First-principles data

We ran DFT (PBEsol) on the Mo-Ni compound MoNi8 (I4/mmm) and found that its DOS within ~0.4 eV of EF is 1.261 states/eV per atom.
When Te_Hf[0] in ZrHfCTe (P63mc) (calculated in a cell of 32 atoms) is calculated with DFT (r2SCAN), the DOS within ~0.4 eV of EF is 0.269 states/eV per atom.
When the cobalt nickel palladium silicide Co2NiPd2Si10 (Immm) is calculated with WC, the DOS within ~0.4 eV of EF is 0.216 states/eV per atom.
When V_Fe[0] (next to 3 Fe and 9 Ni) in Fe-Pd-Ni compound Fe4PdNi7 (P-1) (calculated in a cell of 24 atoms) is calculated with hybrid DFT (HSE06), the DOS within ~0.4 eV of EF is 0.297 states/eV per atom, the spin polarisation of the electronic states near the Fermi level is -29.27 %, the total spin moment per cell is 34.47 μ_B and the largest atomic spin magnetic moment is 3.409 μ_B.